DFT results

r²SCAN predicts that ScZr$_9$Al$_2$ intermetallic (P4/mmm) has an interband ε2 (3 eV) of 16 and an interband ε2 (5 eV) of 6.9.